formula  case  theory  remark  result
thermal (non-plasma) ALD of NiSi on Ni/Si-terminated NiSi(010), b < a < c, using Ni(Me-amd)2 and then Si2H6  doses: 10 Pa for 2 s then 100 Pa for 10 s, with 5 s purges, Me-amd: N,N'-dimethylacetamidinate  a mean-field microkinetic model on rev-vdW-DF2 (worse than guessing on published processes)  this model missed its lab check; growth from the precursor alone may be false; the precursor already loosens a ligand as it lands; the model has no sink for the precursor's carbon, so any that stays limits growth; saturation is unsure, as dense layers rebuild the surface; by-products leave only because the model's crowding weakens their binding; unlimited, CVD-like growth from an endless supply of gas, off the film's composition, with solid C favoured; the amount may depend on the film's assumed reach  net areal density of Ni atoms added per cycle at 200 °C 33 atoms/nm²; net areal density of Si atoms added per cycle at 200 °C 65 atoms/nm²
thermal atomic layer deposition of Ni2Si by sequential exposure to Ni(PF3)4, Si2Cl6 and H2 on the Ni-terminated (100) surface of δ-Ni2Si (lattice parameters b < a < c)  doses: 10 Pa for 2 s then 100 Pa for 10 s then 100 Pa for 10 s, with 5 s purges  a mean-field microkinetic model on optB88-vdW//rev-vdW-DF2 (worse than guessing on published processes)  this model missed its lab check; growth from the precursor alone may be false; unlimited, CVD-like growth from an endless supply of gas; not yet steady  net areal density of Ni atoms added per cycle at 400 °C 0.82 atoms/nm²; net areal density of Si atoms added per cycle at 400 °C 0.41 atoms/nm²
thermal ALD of Ni on Ni(111) using Ni(dmap)2 followed by Zn(C2H5)2  doses: 10 Pa for 2 s then 100 Pa for 10 s, with 5 s purges, dmap: 1-dimethylamino-2-propoxide  a mean-field microkinetic model on rev-vdW-DF2 (worse than guessing on published processes)  this model missed its lab check; may miss an oxide, with no Hubbard U; the model has no sink for the precursor's carbon, so any that stays limits growth; the cycles deposit an excess of the co-reactant's metal, with solid C favoured; the co-reactant alone keeps depositing its own metal; not yet steady; the outcome rests on a by-product's vapour pressure, which is very unsure  net areal density of Ni atoms added per cycle at 100 °C 0.00 atoms/nm²
thermal atomic layer deposition of NiSi2 on the Si-terminated NiSi2(111) surface from Ni(EtCp)2 followed by SiH3Cl  doses: 10 Pa for 2 s then 100 Pa for 10 s, with 5 s purges  a mean-field microkinetic model on rev-vdW-DF2 (worse than guessing on published processes)  this model missed its lab check; growth from the precursor alone may be false; the model has no sink for the precursor's carbon, so any that stays limits growth; saturation is unsure, as dense layers rebuild the surface; unlimited, CVD-like growth from an endless supply of gas, off the film's composition, with solid C favoured  net areal density of Ni atoms added per cycle at 300 °C 68 atoms/nm²; net areal density of Si atoms added per cycle at 300 °C 1.7 atoms/nm²